First-principles data

* tetragonal Li₂TaAl₅ (P4/mmm): DFT-r2SCAN magnetic moment 0.0 μB per atom
* Pd4Ge3As9 (R3): DFT-r2SCAN volume 20 Å³ per atom
* hexagonal Zr₂Co₃Al(101̄3) surface (P6₃/mmc): DFT-r2SCAN surface energy 2.1 J/m²
* trigonal Zr₁₀InGa₃C₆Sb (P3m1): DFT-PBEsol formation energy -0.8 eV per atom
* orthorhombic SrAg₂GeS₄ (I222): HSE06+D3 volume 21 Å³ per atom
* tetragonal CsCuMgAl₄Ge₄S₁₂ (I4̄): r²SCAN+rVV10 formation energy -0.9 eV per atom
* monoclinic In₂Se₅(201̄) surface (C2/m): r²SCAN+rVV10 surface energy 0.2 J/m²
* hexagonal ZrPb₂(112̄1) surface (P6₂22): RPBE adsorption energy of N by RPBE -1.48 eV